Calculated properties

DFT (r2SCAN) gives LaMg₇Cu₅ (Imm2, No. 44) a plasma frequency of 3.65 eV, a rms Fermi velocity of 4.33 ×10⁵ m/s, a resistivity times mean free path of 17.3 ×10⁻¹⁶ Ω m², a lowest plasma frequency of 3.42 eV, a highest plasma frequency of 3.93 eV and a resistivity times mean free path along best axis of 15.5 ×10⁻¹⁶ Ω m².
DFT (r2SCAN) predicts that Ba₇Ag₂Au₂ (Imm2, No. 44) has a formation energy of -0.37 eV per atom.
r2SCAN+rVV10 predicts that C₁₁H₁₅Cl₆NO₃ (P2₁, No. 4) has an electrons per atom (filled shells, N 2p) of 3.8, a band centre from the valence band top (filled shells, N 2p) of -5.09 eV, an electrons per atom (filled shells, Cl 3p) of 5.1 and a band centre from the valence band top (filled shells, Cl 3p) of -2.57 eV.
r2SCAN+rVV10 shifted to the HSE06 gap predicts that C₉H₇N₃O (C2/c, No. 15) has an onset of direct absorption at 1 per μm of 3.65 eV, a calculated onset above band gap of 0.06 eV, an onset of direct absorption at 10 per μm of 3.77 eV, a direct absorption at 589 nm of 0.00 per μm and an efficiency of an ideal solar cell 0.5 μm thick by direct absorption of 0.7 %.
r2SCAN+U gives CaMnO₂Cl (C2/m, No. 12) an electron effective mass of 1.20 electron masses.
DFT (r2SCAN) gives Sc₅Pt₄Sn (P4/mmm, No. 123) a states at Fermi level with spin-orbit coupling of 0.52 per eV per atom.
DFT (r2SCAN) predicts that HfPt₂Cu (Pmmn, No. 59) has a states at Fermi level with spin-orbit coupling of 0.38 per eV per atom and a cohesive energy with spin-orbit coupling of 5.96 eV/atom.
r2SCAN+U gives ZnMnF₆ (P3̄1c, No. 163) an electron effective mass of 2.40 electron masses.
r2SCAN+rVV10 gives C₁₆H₁₂BrClO₂S (P1̄, No. 2) a quadrupole coupling size (Br) of 556 MHz, a highest NQR line (Br) of 278 MHz, a field gradient Vzz (Cl) of 35.1 ×10²¹ V/m², a field gradient's asymmetry (Cl) of 0.10, a quadrupole coupling size (Cl) of 69.3 MHz and a highest NQR line (Cl) of 34.7 MHz.
DFT (r2SCAN) gives ScNiRhAl (F4̄3m, No. 216) an absorption of a small sphere in water (400 to 700 nm) of 18 μm²/μm³ and an absorption of a small sphere in water (700 to 1350 nm) of 7.7 μm²/μm³.
DFT (r2SCAN) predicts that CrFe₂Ni₉ (P4/mmm, No. 123) has an interband ε2 (0.5 eV) of 54, an interband ε2 (0.75 eV) of 70, an interband ε2 (1 eV) of 40, an interband ε2 (1.25 eV) of 45, an interband ε2 (1.5 eV) of 43 and an interband ε2 (2 eV) of 32.
r2SCAN+rVV10 predicts that RhS2O6F2 (P-1) has a bulk modulus of 24 GPa.